DFT results

r2SCAN+rVV10 predicts that the reaction GeCl3* → GeCl2* + Cl* (decomposition of an adsorbed fragment; the group's Cl moves to a surface Ge atom that is two bonds from its site, and its Ge atom bonds to a surface Ge atom that is two bonds from its site) at the two atoms of one dimer (Ge-GeCl3 and Ge-Cl) on otherwise adsorbate-free Si(001)-(2×1) capped by one monolayer of Ge (periodic surface cell, 2.36 nm²) (remark: a state with two lone dangling bonds may have a lower, spin-polarized form) has a change in the calculated reaction energy on including ZPE of 0.01 eV.